Computed values

## tetragonal Sn<sub>2</sub>Zr<sub>2</sub>O (tin zirconium oxide) (P4/mmm)
BEEF-vdW results
D(E) averaged from about 0.2 eV below to about 0.2 eV above E<sub>F</sub>: 0.755 states/eV per atom

## tetragonal Ta<sub>4</sub>Pd intermetallic (I4/m)
PBEsol results
D(E) averaged from about 0.2 eV below to about 0.2 eV above E<sub>F</sub>: 0.869 states/eV per atom

## trigonal NbSnPtS<sub>6</sub> (niobium tin platinum sulfide) (P3m1), under 1 GPa pressure
LDA results
D(E) averaged from about 0.2 eV below to about 0.2 eV above E<sub>F</sub>: 0.267 states/eV per atom

## rhombohedral InBiS<sub>2</sub> (indium bismuth sulfide) (R-3m), +2.4% (0001) biaxial strain
PBEsol results
D(E) averaged from about 0.2 eV below to about 0.2 eV above E<sub>F</sub>: 0.150 states/eV per atom
E<sub>strain</sub>: 9.168 meV/atom
⟨σ<sub>∥</sub>⟩ (tension positive): 2.522 GPa

## orthorhombic HfV<sub>2</sub>N<sub>2</sub> (hafnium vanadium nitride) (Immm)
HSE06 results
D(E) averaged from about 0.2 eV below to about 0.2 eV above E<sub>F</sub>: 0.432 states/eV per atom
isotropic shear modulus μ (Hill approximation): 137.4 GPa
isotropic Young's modulus in the Voigt–Reuss–Hill (VRH) scheme: 349.0 GPa
ν (Hill average): 0.270
polycrystalline P-wave velocity: 6.954 km/s
S-wave velocity of the polycrystalline material: 3.902 km/s

## BaAlBr6 (Fm-3m), at 3 GPa
PBEsol results
D(E) averaged from about 0.2 eV below to about 0.2 eV above E<sub>F</sub>: 1.071 states/eV per atom

## orthorhombic TaCo<sub>2</sub>B<sub>4</sub> (tantalum cobalt boride) (Immm)
BLYP results
D(E) averaged from about 0.2 eV below to about 0.2 eV above E<sub>F</sub>: 0.318 states/eV per atom

## cubic UAu<sub>4</sub>Al intermetallic (F-43m)
PBEsol results
D(E) averaged from about 0.2 eV below to about 0.2 eV above E<sub>F</sub>: 1.645 states/eV per atom
electron spin polarization in an energy window around E<sub>F</sub>: 88.42 %
largest local spin magnetic moment μ<sub>spin</sub>: 2.493 μB

## trigonal Hf<sub>3</sub>B<sub>2</sub>N (P-3m1), uniaxial [0001] strain of +2.4%, laterally clamped
HSE06 results
D(E) averaged from about 0.2 eV below to about 0.2 eV above E<sub>F</sub>: 0.263 states/eV per atom
E<sub>strain</sub>: 8.152 meV/atom
uniaxial stress σ (positive in tension): 8.058 GPa

## tetragonal Ti<sub>4</sub>Mn<sub>3</sub>Rh intermetallic (P4/mmm), uniaxial [110] strain of -4.5%, laterally clamped
AM05 results
D(E) averaged from about 0.2 eV below to about 0.2 eV above E<sub>F</sub>: 0.812 states/eV per atom

## trigonal NiS<sub>2</sub> (nickel sulfide) (P-3m1)
vdW-DF3-opt1 results
D(E) averaged from about 0.2 eV below to about 0.2 eV above E<sub>F</sub>: 0.463 states/eV per atom
avg. Fermi velocity v<sub>F</sub>: 4.425 10⁵ m/s

## trigonal Ge<sub>2</sub>CuS<sub>3</sub> (P-3m1)
LAK results
D(E) averaged from about 0.2 eV below to about 0.2 eV above E<sub>F</sub>: 0.420 states/eV per atom

## tetragonal Rh<sub>4</sub>Zn<sub>3</sub>Sn intermetallic (I4/mmm)
PBEsol results
D(E) averaged from about 0.2 eV below to about 0.2 eV above E<sub>F</sub>: 0.313 states/eV per atom
isotropic shear modulus μ (Hill approximation): 86.21 GPa
isotropic Young's modulus in the Voigt–Reuss–Hill (VRH) scheme: 226.0 GPa
elastic tensor component C<sub>11</sub>: 328.7 GPa
elastic tensor component C<sub>12</sub>: 107.0 GPa
elastic tensor component C<sub>13</sub>: 158.1 GPa

## tetragonal Pd<sub>3</sub>FePt<sub>4</sub> intermetallic (P4/mmm)
LAK results
D(E) averaged from about 0.2 eV below to about 0.2 eV above E<sub>F</sub>: 0.891 states/eV per atom
electron spin polarization in an energy window around E<sub>F</sub>: -47.34 %
largest local spin magnetic moment μ<sub>spin</sub>: 3.394 μB

## cubic Mn<sub>4</sub>N (manganese nitride) (Pm-3m), uniaxially strained by -0.8% along [111]
r²SCAN results
D(E) averaged from about 0.2 eV below to about 0.2 eV above E<sub>F</sub>: 0.851 states/eV per atom
electron spin polarization in an energy window around E<sub>F</sub>: -62.16 %
largest local spin magnetic moment μ<sub>spin</sub>: 3.966 μB
measured: unstrained Mn4N (ε, Pm-3m): ordered moment = 3.53 μB (for Mn, 300 K, corner site Mn I (0,0,0), neutron diffraction)

## tetragonal TiFe<sub>2</sub>AlO<sub>6</sub> (titanium iron aluminum oxide) (P4/mmm)
r²SCAN+SOC results
D(E) averaged from about 0.2 eV below to about 0.2 eV above E<sub>F</sub>: 0.540 states/eV per atom
largest local spin magnetic moment μ<sub>spin</sub>: 3.040 μB
magnitude of the largest atomic orbital magnetic moment: 0.035 μB

## Zr2PdCu (P4/mmm), +2% uniaxial strain along [110]
HSE06 results
D(E) averaged from about 0.2 eV below to about 0.2 eV above E<sub>F</sub>: 0.668 states/eV per atom
avg. Fermi velocity v<sub>F</sub>: 5.006 10⁵ m/s

## monoclinic Ti<sub>3</sub>Co<sub>2</sub>NiSi<sub>3</sub> (titanium cobalt nickel silicide) (Cm), +1.5% (001) biaxial strain
r²SCAN results
D(E) averaged from about 0.2 eV below to about 0.2 eV above E<sub>F</sub>: 0.631 states/eV per atom
E<sub>strain</sub>: 3.911 meV/atom
⟨σ<sub>∥</sub>⟩ (tension positive): 2.015 GPa

## orthorhombic MgHf<sub>4</sub>N<sub>5</sub> (magnesium hafnium nitride) (Immm)
HSE06 results
D(E) averaged from about 0.2 eV below to about 0.2 eV above E<sub>F</sub>: 0.178 states/eV per atom

## orthorhombic TiV<sub>4</sub> intermetallic (Fmmm)
PBEsol results
D(E) averaged from about 0.2 eV below to about 0.2 eV above E<sub>F</sub>: 1.727 states/eV per atom

## Ta2GaC (R-3m)
PBEsol results
D(E) averaged from about 0.2 eV below to about 0.2 eV above E<sub>F</sub>: 0.450 states/eV per atom
avg. Fermi velocity v<sub>F</sub>: 5.140 10⁵ m/s

## orthorhombic AgCuCoSn intermetallic (Pmmm), under +4.5% shear between [010] and [100]
PBEsol results
D(E) averaged from about 0.2 eV below to about 0.2 eV above E<sub>F</sub>: 0.641 states/eV per atom
avg. Fermi velocity v<sub>F</sub>: 3.642 10⁵ m/s
E<sub>strain</sub>: 8.438 meV/atom
shear stress component: 4.186 GPa

## orthorhombic YLuAu<sub>2</sub>In<sub>4</sub> intermetallic (Amm2)
PBEsol results
D(E) averaged from about 0.2 eV below to about 0.2 eV above E<sub>F</sub>: 0.402 states/eV per atom

## Mo2ReS4Se2 (Cm), at 4 GPa
M11-L results
D(E) averaged from about 0.2 eV below to about 0.2 eV above E<sub>F</sub>: 0.521 states/eV per atom